| Crystal | Symmetry | Functional | Calculated minimum direct energy gap [eV] |
|---|---|---|---|
| SbTeSe4 | P-1, no. 2 | r2SCAN+rVV10 | 0.48 |